DFT results

Q: What does HISS give for an N vacancy with added H near the interface of Al2O3 on GaN(0001) (4.1 Å into the GaN from interface 1, the Ga face, (0001), of GaN against Al2O3) (remark: one site in one model; the passivant doesn't stay bonded at the defect; not checked against measurements)?
A: The binding energy (positive if bound) relative to a free H atom (charge +2 before and after) is 3.43 eV and the binding energy (positive if bound) relative to a free H atom (Fermi level at mid-gap of GaN) is 2.28 eV.

Q: What does r2SCAN give for an O vacancy with added H near the interface of SiO2 on the polar faces of 4H-SiC (2.6 Å into the amorphous SiO2 from interface 1, the Si face, (0001), of 4H-SiC against SiO2) (remark: one site in one model; the carrier is trapped on other atoms nearby; the passivant doesn't stay bonded at the defect; not checked against measurements)?
A: The binding energy (positive if bound) relative to a free H atom (charge +1 before and after) is 3.48 eV.

Q: What does r2SCAN give for In on Si's site with added H near the interface of Si3N4 on Si(001) (3.9 Å into the Si from interface 1) (remark: one site in one model; not checked against measurements)?
A: The binding energy (positive if bound) relative to a free H atom (charge 0 before and after) is 3.04 eV, the binding energy (positive if bound) relative to a free H atom (Fermi level at the VBM of Si) is 3.04 eV, the binding energy (positive if bound) relative to a free H atom (Fermi level at mid-gap of Si) is 2.75 eV and the binding energy (positive if bound) relative to a free H atom (Fermi level at the CBM of Si) is 2.37 eV.

Task: estimate the HISS result for a Ga dangling bond (backed by three As) after H addition, near the Al2O3/In0.5Ga0.5As(110) interface (1.1 Å deep in In0.5Ga0.5As, from interface 1 at its top (110) face bordering Al2O3) (remark: one site in one model; a lower structure may be missing; not checked against measurements).
Answer: binding energy (positive if bound) relative to a free H atom (charge 0 before and after) 3.05 eV, binding energy (positive if bound) relative to a free H atom (Fermi level at the VBM of In0.5Ga0.5As) 1.87 eV, binding energy (positive if bound) relative to a free H atom (Fermi level at mid-gap of In0.5Ga0.5As) 2.29 eV and binding energy (positive if bound) relative to a free H atom (Fermi level at the CBM of In0.5Ga0.5As) 2.71 eV

Task: estimate the r2SCAN result for a Ge dangling bond (backed by three O) with added H near the interface of GeO2 on Ge(110) (2.0 Å into the amorphous GeO2 from interface 2) (remark: one site in one model; a lower structure may be missing; not checked against measurements).
Answer: binding energy (positive if bound) relative to a free H atom (charge 0 before and after) 3.40 eV, binding energy (positive if bound) relative to a free H atom (Fermi level at the VBM of Ge) 3.40 eV, binding energy (positive if bound) relative to a free H atom (Fermi level at mid-gap of Ge) 3.40 eV and binding energy (positive if bound) relative to a free H atom (Fermi level at the CBM of Ge) 3.40 eV

Task: estimate the r2SCAN result for C on O's site with added H near the interface of amorphous SiO2 on amorphous InGaZnO4 (1.2 Å into the amorphous SiO2 from interface 1) (remark: one site in one model; includes a wider rearrangement of the stack; an unsure charge correction; the passivant doesn't stay bonded at the defect; not checked against measurements).
Answer: binding energy (positive if bound) relative to a free H atom (Fermi level at mid-gap of amorphous InGaZnO4) 3.26 eV

Q: What does HSE06 give for F on N's site with added H near the interface of SiO2 on the polar faces of GaN (3.2 Å deep in GaN, interface 1, Ga-face (0001) GaN/SiO2) (remark: one site in one model; not checked against measurements)?
A: The binding energy (positive if bound) relative to a free H atom (Fermi level at mid-gap of GaN) is 1.60 eV and the binding energy (positive if bound) relative to a free H atom (Fermi level at the CBM of GaN) is 1.82 eV.

Task: estimate the HISS result for H at an O vacancy near the interface of a HfO2/SiO2 stack on Si(001) (a-SiO2 region, 0.1 Å from interface 1 (top face of Si(001) facing SiO2)) (remark: one site in one model; not checked against measurements).
Answer: binding energy (positive if bound) relative to a free H atom (charge 0 before and after) 1.33 eV, binding energy (positive if bound) relative to a free H atom (charge -1 before and after) 3.72 eV, binding energy (positive if bound) relative to a free H atom (Fermi level at the VBM of Si) 2.36 eV, binding energy (positive if bound) relative to a free H atom (Fermi level at mid-gap of Si) 1.66 eV and binding energy (positive if bound) relative to a free H atom (Fermi level at the CBM of Si) 1.64 eV